Simulation summary

tetragonal GeO<sub>2</sub>, Mg interstitial (Mg<sub>i</sub>), [defect] = 1×10²⁰ cm⁻³, q = +2, ignoring scattering from mobile carriers by PBEsol (partly with r²SCAN force constants) + T-matrix and Boltzmann transport (remark: the same calculation in r2SCAN missed its lab check on dopants that give free carriers; the defect's scattering is probably a little low) => lattice thermal conductivity perpendicular to the c axis at room temperature 22.7 W/mK, lattice thermal conductivity along the c axis at room temperature 43.2 W/mK